r2SCAN+rVV10 run on (11-20)-oriented intermetallic CoPt2Ni surface [R-3m, No. 166], t_film = 12.0 Å finished: DOS near EF (about ±0.2 eV) = 0.855 states/eV per atom, spin polarization near the Fermi level = -65.97 %, highest spin magnetic moment among all atomic sites = 2.229 μ_B
HSE06 hybrid DFT run on strontium magnesium gold germanide (SrMgAu2Ge2) [P-3m1, No. 164], (11-20) slab, t_film = 11.1 Å (remark: doubtful) finished: DOS near EF (about ±0.2 eV) = 0.360 states/eV per atom
HSE12 run on intermetallic SrMgCu2Ga2 [P-3m1, No. 164] finished: DOS near EF (about ±0.2 eV) = 0.303 states/eV per atom
r2SCAN+SOC run on zirconium indium carbide (Zr6InC) [R-3, No. 148], (11-20) slab, t_film = 8.5 Å finished: DOS near EF (about ±0.2 eV) = 1.102 states/eV per atom
TM run on Sc6PdSi2 [P-62m] finished: DOS near EF (about ±0.2 eV) = 1.536 states/eV per atom
r2SCAN meta-GGA run on (110)-oriented intermetallic HfZr2Zn3 surface [P4/mmm, No. 123], t_film = 11.6 Å finished: DOS near EF (about ±0.2 eV) = 0.721 states/eV per atom
DFT-LDA run on Hf2As [P-62m] finished: DOS near EF (about ±0.2 eV) = 0.798 states/eV per atom
r2SCAN meta-GGA run on intermetallic Pt2Au2Cu3 [P-1, No. 2] finished: DOS near EF (about ±0.2 eV) = 0.360 states/eV per atom
DFT (PBEsol) run on (110)-oriented intermetallic Y5NiAu4 surface [P4/mmm, No. 123], t_film = 9.9 Å finished: DOS near EF (about ±0.2 eV) = 0.849 states/eV per atom
r2SCAN meta-GGA run on intermetallic ScIrGa2, (110)-oriented film, approximately 8 Å thick, indexed in the ordered unit cell, with Y on the outermost Sc sites finished: DOS near EF (about ±0.2 eV) = 0.531 states/eV per atom
DFT (PBEsol) run on Ag2Al [C2/c], (100) surface, 14.2 Å film finished: DOS near EF (about ±0.2 eV) = 0.304 states/eV per atom
WC run on intermetallic Mg3IrAu2 [P4/mmm, No. 123] finished: DOS near EF (about ±0.2 eV) = 0.280 states/eV per atom
HSE06 hybrid DFT run on Pt3Zn2, (0001) film, about 11 Å thick ({111} on the underlying cubic axes), with Ir for the outermost Pt finished: DOS near EF (about ±0.2 eV) = 0.591 states/eV per atom
DFT (PBEsol) run on Sc2GeN [P6_3/mmc, No. 194] finished: DOS near EF (about ±0.2 eV) = 0.297 states/eV per atom, G_VRH = 90.06 GPa, VRH Young's modulus = 219.7 GPa, second-order elastic constant C11 = 242.8 GPa, second-order elastic constant C12 = 69.36 GPa, second-order elastic constant C13 = 73.75 GPa
HISS run on (110)-oriented intermetallic TaMo2 surface [P4/mmm, No. 123], t_film = 6.7 Å finished: DOS near EF (about ±0.2 eV) = 0.870 states/eV per atom
v2-sregTM run on BaY2O2 [I4/mmm], (101) surface, 7.7 Å film finished: DOS near EF (about ±0.2 eV) = 0.607 states/eV per atom